Computed values

Compound; Space group; System; measured; Theory; Remark; Surface energy σ [J/m^2]
CoNi2Si6 (11-20); P-3m1; 3.8 Å thick film; -; MACE-MPA-0 (machine-learned potential); -; 1.39
FeB-type TiSi (001); Pnma; 10.0 Å thick film; -; DFT (r2SCAN); -; 2.58
ScVSi2 (010); Pmc2_1; 10.1 Å thick film; -; PET-OMat-S (machine-learned potential); -; 1.60
Pt2GeSi (110); P4mm; 4.9 Å thick film; -; DFT-PBEsol; -; 0.82
SrB6 (311); Pm-3m; 5.0 Å thick film; -; PET-OMAD-S (machine-learned potential); -; 2.25
L10 MnGa (110); P4/mmm; 5.8 Å thick film; -; CHGNet 0.3.0 (machine-learned potential); -; 0.80
GdFeO3-type BaZrS3 (100); -; 7.1 Å thick film; -; DFT (r2SCAN); -; 0.54
MgZnSe2 (11-20); R3m; 10.2 Å thick film; -; PBEsol+D3(BJ); doubtful: it includes the strain energy of another functional's geometry; 0.67
HfTa2C3; P-3m1; (10-10) surface, 5.5 Å film; -; DFT-PBE; -; 3.72
WGeSi (001); Cmcm; 11.6 Å thick film; -; DFT (r2SCAN); doubtful: it includes the strain energy of another functional's geometry; 2.12
hcp Cd; P63/mmc; (0001) surface, 7.9 Å film; Cd (phase not stated): mean surface energy = 0.67 J/m² (573 K); DFT-PBE; -; 0.20
LiPd2Cu (110); Fm-3m; 4.2 Å thick film; -; DFT-PBE; -; 1.18